First-principles data

trigonal Au7CuSn8 (P-3m1); DFT (LDA); D(E) averaged from about 0.4 eV below to about 0.4 eV above EF 0.358 states/eV per atom
monoclinic Ni3Ge2 (P2/c); MS-PBEl; D(E) averaged from about 0.4 eV below to about 0.4 eV above EF 0.493 states/eV per atom